DFT results

At the HSE level, interstitial H in a stack of amorphous Al2O3 between Mo(110) electrodes with 6.2 more O per nm² (z = 6.8 Å from the electrode's outer plane, interface 1, within a-Al2O3, 8.9×10¹³ cm⁻²) (remark: one site in one model; a lone defect's would differ; only one void was searched; not checked against measurements) shows a ΔE_f at the gate-electrode Fermi level, H2 molecules as reference of 0.61 eV.
At the ωB97M-V//ωB97X-D3(BJ) level, the gas-phase protolysis Ni(CH2CHCH2)Cp + HCl → NiCpCl + CH3CHCH2 (remark: this method missed its lab check on transition metals' reaction enthalpies) shows a H(products) − H(reactants) at 298 K of -75.2 kJ mol⁻¹, a reaction free energy ΔG at 100 °C and 1 bar of -92.7 kJ mol⁻¹, a reaction free energy ΔG at 200 °C and 1 bar of -96.9 kJ mol⁻¹, a reaction free energy ΔG at 300 °C and 1 bar of -100.8 kJ mol⁻¹ and a reaction free energy ΔG at 400 °C and 1 bar of -104.5 kJ mol⁻¹.
At the r²SCAN level, a Zn atom (neighbours O at 1.92, 1.93 and 1.96 Å; H at 1.64 Å; nearest metal Ga at 2.99 Å; 1.64 Å from the defect) at interstitial H (charge -1; as H on metal; nearest metals Zn at 1.6 Å, In at 1.8 Å, In at 3.2 Å, In at 3.4 Å and Ga at 3.5 Å) in amorphous indium gallium zinc oxide with an atomic ratio of In:Ga:Zn = 2:1:1 (remark: such values missed their lab check; a learned potential made the glass; usually not the lowest form at this charge; includes a lasting rearrangement of the glass) shows a ⁶⁷Zn quadrupole coupling constant (C_Q) of 11.3 MHz and an EFG asymmetry parameter η of 0.80.
According to B2GP-PLYP-D3(BJ)//ωB97X-D3(BJ), the dissociation of WFCl into WCl and F in the gas phase (remark: not checked against measurements; includes a large, rough spin-orbit shift; a ground state's spin is unsure) has a dissociation energy at 0 K of 6.15 eV.
According to transition-state theory on optB88-vdW//r2SCAN+rVV10, the reaction O-H* + MoO2Cl2 → O-MoO2Cl* + HCl at a full inhibitor layer of isopropanol (bound by iPrOH + OH* → C3H7O* + H2O; 3.6 per nm²), less one molecule per cell, on non-crystalline Al2O3 with 7.2 surface OH groups per square nanometer (surface cell area 1.11 nm², p = 10 Pa) (remark: not checked against measurements; one patch of a glass that a learned potential made; the slab has a lower form; with estimated vibrations) has a log10 of the site-normalised net rate (s⁻¹) at 250 °C, parallel reactions not considered of 1.3, a log10 of the site-normalised net rate (s⁻¹) at 400 °C, parallel reactions not considered of 0.8 and a log10 of the site-normalised net rate (s⁻¹) at 550 °C, parallel reactions not considered of 0.5.
At the ωB97M-V/C-PCM//B3LYP-D4 level, the wet chemical oxidation of the Si-Sn bond in SiGeSn (cluster model Si(OH)3-SnH3) by aqueous H2O2 (extra explicit H2O: 3, etchant: 1 mol/L, reaction type: multistep oxidation) (remark: this method missed its lab check; the change with temperature is unreliable) shows a log10(k_Eyring/s⁻¹) per bond at 80 °C with 1 mol/L etchant of -0.5.
According to r2SCAN+rVV10, the reaction Cl* + H* → HCl(g) (recombinative desorption) at two neighbouring rebonded atoms at a step's foot (Si-Cl and Si-H) on otherwise clean Si(001)-(2×1) with rebonded SB step edges (4.73 nm² supercell) (remark: not checked against measurements; a structure isn't fully relaxed; other bonds change too; the steps were kept buckled, though a level form with spins is lower in some methods) has a reaction energy ΔE_r to the isolated products of 3.14 eV.
At the r2SCAN+rVV10 level, the reaction B-O-H* + HfCl4 → B-O-HfCl3* + HCl (next cycle's ligand exchange; following O-H* + BCl3 → O-BCl2* + HCl and then O-BCl2* + H2O → O-BCl(OH)* + HCl and then O-BCl(OH)* + H2O → O-B(OH)2* + HCl; the grafted B is bonded to one O of the surface) on low-cristobalite SiO2(101) with 4.9 single silanol groups per square nanometre (1.63 nm² supercell) shows a difference in zero-point energy between the transition state and the adsorbed state of -0.15 eV, a zero-point correction to E_TS, with the separated reactants as the zero of energy of -0.14 eV, a ZPE contribution to the adsorption energy of the precursor state before reaction of 0.01 eV and a zero-point vibrational energy (ZPVE) correction to the reaction energy between separated reactants and separated products of -0.15 eV.
At the ωB97X-D3(BJ) level, gaseous GaFI2 (name: fluorodiiodogallium) shows a zero-point vibrational energy (ZPVE) of 0.098 eV.
At the GGA-PBEsol level, rhombohedral nickel subselenide (R32) (cell and coordinates from the r²SCAN meta-GGA) shows a v_F (Fermi-surface average) of 3.93 ×10⁵ m/s.
According to PBE0-D3(BJ) on r2SCAN+rVV10 geometries, the reaction Si-O + NH3 → Si-NH2 + H-O of one molecule with one Si-O bond in Si42C10O64 model of amorphous silicon oxycarbide containing 9 at.% carbon and no hydrogen (attack at the Si of one SiO3C1 unit, 1.66 Å bond taken as typical, leaving O shared by 2 Si with a bridging angle of 129°) (remark: barely checked against measurements; the glass is a bond-switching model; other bonds change too; probably about 0.2 eV too low, to judge by coupled cluster on molecules; includes the molecule's move from another atom, where it may react more easily) has an activation energy E_a from the lowest-energy pre-reaction state at the bond of 1.98 eV.
According to ωB97M-V//r2SCAN+rVV10, the reaction O-[C3H9Si]* + Hf(NMe2)4 → O-Hf(NMe2)3* + [C3H9Si]NMe2 (Hf(NMe2)4 = tetrakis(dimethylamido)hafnium) at a full inhibitor layer of chlorotrimethylsilane (bound by SiMe3Cl + H* → SiC3H9* + HCl; 2.5 per nm²) on non-crystalline HfO2 with 6.7 surface OH groups per square nanometer (surface cell area 1.19 nm²) (remark: not checked against measurements; an unconfirmed saddle; one patch of a glass that a learned potential made; other bonds change too) has a ΔE_TS (vs. separated reactants) of 0.62 eV and an E_TS − E_IS, with the adsorbed state as initial state (IS) of 1.68 eV.
According to rev-vdW-DF2, CH3CH2OH* + O* -> CH3CH2O* + OH* on Ru (0001) (remark: not checked against measurements) has an energy of reaction with all species adsorbed separately of -0.02 eV.
According to PBE0-D3(BJ)//ωB97X-D3(BJ), the gas-phase dissociative ionization e⁻ + HfOF2 → HfF2 + O⁺ + 2 e⁻ (remark: not checked against measurements; the spin-orbit correction may lower a closed shell slightly too much) has a thermochemical threshold at 0 K of 20.69 eV.
According to r2SCAN ΔSCF, a N(C)-V(C) pair in cubic diamond (carbon) (charge +1, atom: N with 3 C at 1.48 Å, part of the defect) (remark: such values missed their lab check) has a N 1s XPS chemical shift vs. N on the C site (q = +1) of -3.21 eV, an initial-state term of ΔE_B(N 1s) (reference: N on the C site, defect charge +1) of -3.82 eV and a final-state component of the N 1s CLS (vs. N_C with q = +1) of 0.61 eV.
At the LDA on r2SCAN+rVV10 geometries level, a short-circuited metal-ferroelectric-metal capacitor of P4mm BaTiO3(001) with SrO-terminated SrRuO3(001) as the metal (17-cation-layer film, TiO2 termination, biaxial epitaxial strain of -2.2%, SrRuO3 (cubic perovskite) strained to the film lattice, abrupt monodomain model) (remark: not checked against measurements; sensitive to spin; a band edge is near the Fermi level in r2SCAN+rVV10, so carriers may spill into the film) shows a through-thickness electric field in the film (positive along P, negative against it) of -3.4 MV/cm.
According to GGA-PBEsol, the polar Pca2₁ phase of ZrO2 with 6.25 cat.% Si ((001) epitaxial film, biaxial strain of -2%, alloy modelled by one Zr30Si2O64 SQS, spatially uniform switching where the spacer layers turn polar and the polar layers turn into spacers) (remark: not checked against measurements) has an energy barrier to polarisation reversal, ΔE_b of 9.3 meV per formula unit, a ΔE(reversed − initial), same dopant site occupancy of 4.5 meV per formula unit and a switched charge density along c divided by two (P_s) of 41.6 μC/cm2.
According to r²SCAN, Al0.67Sc0.33N in the zinc blende structure with beryllium occupying 6.25% of the cation sites and compensating vacancies at 2.08% of the nitrogen sites (unstressed, disorder represented by a single Al29Sc16Be3N47 quasirandom cell) (remark: not checked against measurements) has an energy difference from the wurtzite phase, E − E_wurtzite of 112.1 meV per formula unit.
At the HSE06 on r2SCAN geometries level, an O vacancy (charge +1; the missing O was bonded to 1 In, 1 Ga and 1 Zn; nearest metals In at 1.8 Å, Zn at 2.0 Å, Ga at 2.8 Å, In at 3.6 Å and Zn at 4.0 Å) in underdense amorphous InGaZnO4 of density 4.75 g/cm³ (remark: not checked against measurements; a learned potential made the glass; this form is never the stable one in HSE06) shows an rms width of the whole ESR spectrum from In, Ga and H hyperfine coupling of 439.2 mT, a residual In, Ga and H hyperfine-induced ESR width without the dominant nucleus (SD of the full spectrum about its centre) of 2.1 mT and a participation ratio (PR) of the spin density as a fraction of a roughly 170-atom cell of 0.028.
According to harmonic transition-state theory on rev-vdW-DF2, the reaction HCHO* → CH2* + O* on N/Ti-terminated TiN(100) (remark: this method missed its lab check on barriers; the barrier may be too low, as DFT didn't follow the whole path) has a base-10 logarithm of the forward reaction rate constant in s⁻¹ at 200 °C of 2.7, a base-10 logarithm of the forward reaction rate constant in s⁻¹ at 300 °C of 4.6, a base-10 logarithm of the forward reaction rate constant in s⁻¹ at 400 °C of 5.9, a 300 °C reverse rate constant per site at unit coverages, log10(k/s⁻¹) of 5.9 and a reactive sticking coefficient at 300 °C (log10) of -1.8.
At the r2SCAN-D4/SMD//B3LYP-D4 level, H3PO4 attack on a Si(OH)3-OSiF3 cluster representing SiO2 with Si–O bond rupture in aqueous medium (extra explicit waters: 3, etchant: 1 M, mechanism: associative, path: alternative to the lowest found) (remark: this method missed its lab check) shows an overall free-energy barrier ΔG‡ (25 °C, largest climb from the reactants or any earlier minimum) of 62.0 kJ mol⁻¹.
At the RPBE//rev-vdW-DF2 level, SiH4 adsorbed on Si-terminated C54-TiSi2(111) precovered with 4.4 CH3CH(CH3)O per nm² (1.36 nm² cell) (remark: the same calculation in rev-vdW-DF2 missed its lab check on clean surfaces; the surface itself rearranges; the layer rearranges into a lower form than its reference; an adsorbed state may be short-lived; it may split as it lands; the search may have missed a lower arrangement of the layer) shows an adsorption energy E_ads (negative = bound) of 0.07 eV.
According to DLPNO-CCSD(T)/CBS//B3LYP-D4 plus ωB97M-V/SMD solvation with no outer waters and a literature proton hydration energy, the aqueous equilibrium [Zn(C2O4)(H2O)4] ⇌ [Zn(C2O4)(OH)(H2O)2]⁻ + H2O + H⁺ (ligand, in any protonation state: oxalate) (remark: the same calculation in ωB97M-V/SMD missed its lab check; the method's mean absolute error on like measurements is 4.4 log units) has an ionisation constant pKa at 25 °C of 9.0.
At the r²SCAN level, an added Na atom in a-Si4O5N2 (q = +1 e, averaged over the simulation cells) (remark: a learned potential made the glass) shows a Bader charge of Na in the initial-state minimum before the hop of 0.93 e, an initial-state total magnetic moment for migration of 0 μ_B, a nearest-neighbour distance of Na in the initial state of migration of 2.49 Å and a deformation energy of the glass, initial site of the hop of 0.27 eV.
According to HISS, complex of one oxygen vacancy and 2 hydrogen atoms near the a-HfO2/a-InGaZn4O7 interface (6.7 Å into the a-InGaZn4O7 from interface 1) (remark: one site in one model; the glass itself may hold the carrier; the passivant doesn't stay bonded at the defect; includes a wider rearrangement of the stack; the same calculation in HSE06 missed its lab check) has an E_t − E_v (+4/+2), a-InGaZn4O7 of 3.01 eV.
At the scalar-relativistic r2SCAN level, the S–I pair (neutral atoms, isolated) (lowest electronic state found, relative to the separated-atom limit) (remark: not checked against measurements) shows a potential energy of interaction with the atoms 0.25 Å apart of 8869.8 eV, a potential energy of interaction with the atoms 0.3 Å apart of 5920.0 eV, a potential energy of interaction with the atoms 0.35 Å apart of 4027.2 eV, a potential energy of interaction with the atoms 0.4 Å apart of 2825.9 eV, a potential energy of interaction with the atoms 0.45 Å apart of 2054.0 eV and a potential energy of interaction with the atoms 0.5 Å apart of 1539.9 eV.
According to rev-vdW-DF2//r2SCAN+rVV10, the reaction NH3(g) → NH2* + H* (dissociative adsorption) at the two atoms of one dimer (bare Ge and bare Ge) on otherwise H-covered Si(001)-2×1 (2.36 nm² cell) (remark: not checked against measurements) has an E_ads of the unreacted molecule (negative = bound) of -1.02 eV and a ΔE_rxn from the separated reactants to the product of -0.93 eV.
According to ωB97M-V//ωB97X-D3(BJ), the gas-phase dissociative electron attachment e⁻ + SiCpF → SiCp⁻ (rearranged) + F (remark: not checked against measurements; a ground state's spin is unsure) has a thermochemical threshold at 0 K of 5.73 eV.
At the scalar-relativistic ωB97M-V level, an isolated pair of neutral O and Y atoms (lowest electronic state found, head-on collision, by centre-of-mass energy) (remark: not checked against measurements) shows a r_min at 1000 eV of 0.4303 Å and a r_min at 3000 eV of 0.2796 Å.
At the HSE06 on r2SCAN+rVV10 geometries level, a free-standing slab model of the anatase (I41/amd) TiO2 (101) surface containing 4 cation layers (2 × (NH in place of O) per 39 Å² on each face, 2×1 supercell) (remark: not checked against measurements; sensitive to the arrangement of H; the k-mesh can miss a band edge) shows an electron affinity measured from the bulk E_C to the mean of the two surface vacuum levels of 3.46 eV.
According to r²SCAN, the N_i–N_i defect pair in Al (aluminium) (Fm-3m) (supercell, N_sites = 108) (remark: not checked against measurements; the interaction reaches far, so further shells and periodic images may matter) has a binding energy (most stable structure identified, positive for attraction and negative for repulsion) of 0.367 eV.
According to rev-vdW-DF2, an antiparallel bilayer of WSi2N4 on MoSi2N4 in AbBcBbA AcCbCcA stacking (stacking order: bottom → top, anions: uppercase, in-plane lattices: strained to match) (remark: not checked against measurements; sensitive to the choice of valence shells) has an energy relative to AbBcBbA BaAcAaB stacking of 73.72 meV per unit cell and a vertical distance between the nearest atomic planes of adjacent layers of 3.461 Å.